First-principles data

Compound, System, Method, Remark, Result
hydroxylated wurtzite ZnO(0001) (5.6 bridging OH/nm²), "surface Zn atom (bonded to 4 O; 1.3 Å below the adsorbate-free surface's top heavy atom) beside the adsorbed product of the step OH* + N2H4 → NHNH2* + H2O, coverage 0.92 per nm²", r2SCAN on r2SCAN+rVV10 geometries, the slab has an unscreened polarization field; the product may have lower forms, "ground-state Bader charge of Zn 1.29 e; final-state partial charge on Zn from Bader analysis, including the charge of the core hole 1.84 e"
zinc-blende ZnSe, "N_Se-H_i, charge 0", DFT-r2SCAN, -, "mean Bader charge per atom for 3 Zn atoms lying 2.2 Å from the defect center 0.92 e; Q_Zn (Bader, single atom at r = 3.0 Å from the defect centre) 0.76 e; mean Bader charge per atom for 7 Se atoms lying 3.9 Å from the defect center -0.81 e; mean Bader charge per atom for 3 Se atoms lying 4.1 Å from the defect center -0.82 e"